Simulation summary

Task: estimate the r²SCAN result for Li2AgHgF8 (P-1).
Answer: formation energy -1.9 eV atom⁻¹

Task: estimate the r2SCAN+rVV10 result for C19H24N4O2 (P1, No. 1).
Answer: formation energy -0.2 eV atom⁻¹